formula; symmetry; method; computed E_gap [eV]
HfS6Zr2; R-3; r2SCAN+D3(BJ); 1.21